PBEsol+DMFT run on ruthenium aluminum silicide (RuAl₆Si₂) (P-62m, #189), (10-10) facet, thickness t = 5.8 Å finished: largest screened d-shell local moment in the paramagnetic phase = 0.071 μB, max. instantaneous d moment = 1.356 μB, mass enhancement factor = 1.033
PET-OMat-S (machine-learned potential) run on InGaAl2N4 (P-42c), neutral Ga vacancy, 32-atom cell, from the pure elements finished: ΔEf = 6.7 eV
HISS run on barium indium tantalum oxide (BaInTaO₅), film, in (110) orientation,, roughly 11 angstroms thick, using the ordered phase's crystallographic axes finished: electron affinity χ = 2.0 eV
HSE06 run on Hf2Ta2C3N (Pmmm) finished: average DOS within approximately ±0.4 eV of the Fermi level = 0.184 states/eV per atom
PBEsol run on strontium zinc oxide (Sr₂Zn₃O₅) (Immm, #71), neutral V(O) defect (site 3 of 3), 50-atom supercell, elemental reference states finished: ΔEf = 3.9 eV
HSE06 run on ruthenium cobalt nickel silicide (RuCoNi₂Si₈) (I4/mmm, #139), neutral V(Si) defect (site 1 of 2), 24-atom supercell, elemental reference states (remark: doubtful: it includes the strain energy of another functional's geometry) finished: ΔEf = 2.1 eV
optPBE-vdW run on NbFeIrAl (F-43m) finished: net magnetization = 0.2 μB/atom
r2SCAN+D3(BJ) run on indium bismuthide (InBi) (P4/nmm, #129), (100) facet, thickness t = 9.8 Å finished: WF = 4.0 eV
PBEsol run on magnesium cadmium mercury telluride (MgCd₃Hg₂Te₆) (P3m1, #156), neutral V(Cd) defect (site 1 of 3), supercell size: 36 atoms (remark: doubtful) finished: net spin magnetic moment per cell = 0.389 μB, largest single-site spin moment (m_max) = 0.055 μB
HSE06 run on titanium bismuth nitride (Ti₆Bi₂N) (P-3m1, #164), (0001) facet, thickness t = 14.4 Å finished: computed Eg = 0.0 eV
HSE06 run on Zr₅Al₃ intermetallic (I4/mcm, #140) finished: average DOS within approximately ±0.4 eV of the Fermi level = 0.860 states/eV per atom
r²SCAN run on potassium sodium iodide (K₂NaI₃) (Immm, #71), (100) facet, thickness t = 4.8 Å finished: E_surf = 0.2 J m⁻²
r²SCAN run on InGeI₃ (Cmcm, #63) finished: cell volume per atom = 37 Å³ per atom
PBEsol run on Ge₂Te₃, Al(Ge) defect (4-fold site) in a sheet, 25% Al substitution finished: WF = 5.0 eV
PBEsol run on Sc₄CoPd₂Zn intermetallic (R-3m, #166), neutral V(Sc) defect (next to 1 Co, 4 Pd, 6 Sc and 3 Zn), supercell size: 32 atoms finished: average DOS within approximately ±0.4 eV of the Fermi level = 0.627 states/eV per atom
LDA run on Sr₂Zn₅Sn₃ intermetallic (P4mm, #99) finished: average DOS within approximately ±0.4 eV of the Fermi level = 0.291 states/eV per atom
HSE06 run on rubidium thallium iodide (RbTlI₂) (R-3m, #166) (remark: doubtful) finished: directionally averaged hole effective mass (harmonic mean) = 1.408 m_0
rev-vdW-DF2 run on VSe₂N₃Cl₂ (P-1, #2) finished: formation energy = -0.2 eV per atom
r²SCAN run on Pb₄O₂SBr₂ (C2/m, #12) finished: conduction-band effective mass = 0.28 m_0
HSE06 run on TaSn₂ intermetallic (P6₂22, #180), (11-20) facet, thickness t = 8.9 Å (remark: doubtful: it includes the strain energy of another functional's geometry) finished: E_surf = 1.2 J m⁻²
mTASK run on ZrOTe (P4/nmm, #129), two-dimensional (2D) nanosheet, 2L finished: electron affinity χ = 3.9 eV
PBEsol run on AuAgCuIn₃ intermetallic (C2/m, #12), (110) facet, thickness t = 14.1 Å finished: E_surf = 0.7 J m⁻²
MACE-MPA-0 (machine-learned potential) run on barium lanthanum telluride (BaLaTe₂) (R-3m, #166) finished: cell volume per atom = 38 Å³ per atom
PBEsol run on Ge3Si (P21/m), (010) surface, 11.8 Å film, hydrogen-capped finished: valence band maximum below the vacuum level = 4.4 eV
r2SCAN+D3(BJ)-ATM+SOC run on Mo₃S₂Se₃Te (Cm, #8) finished: directionally averaged hole effective mass (harmonic mean) = 0.961 m_0
r2SCAN+D3(BJ)-ATM run on akimotoite (magnesium metasilicate) (R-3, #148), Cd(Si) defect, 1-in-8 replacement finished: net spin magnetic moment per cell = 2 μB, largest single-site spin moment (m_max) = 0.270 μB
vdW-DF2 run on HfZrSn2Se8 (P-3m1), P substituting for Se (site 2 of 4), 1 in 24 finished: largest single-site spin moment (m_max) = 0.097 μB
HSE06 run on calcium lanthanum bismuth oxide (Ca₂LaBiO₆) (R-3, #148), (11-20) facet, thickness t = 6.0 Å finished: E_surf = 0.9 J m⁻²
r²SCAN run on Nb8Pt (I4/mmm) finished: cell volume per atom = 18 Å³ per atom
TASK run on hafnium tungstate (HfW₂O₈) (P-3m1, #164), two-dimensional (2D) nanosheet, 3L finished: electron affinity χ = 4.7 eV
r²SCAN run on indium gallium aluminum antimonide (InGaAl₄Sb₆) (Pm, #6), neutral Ga(Sb) defect (site 4 of 6), supercell size: 48 atoms finished: average outward displacement of the defect's nearest neighbors = -0.152 Å, maximum host-atom displacement = 0.194 Å
r²SCAN run on ordered Ba₂SeI₀.₅Br₀.₅ (P2/m, #10) finished: cell parameter a = 8.172 Å, unit-cell edge length b = 4.710 Å, lattice parameter c = 8.345 Å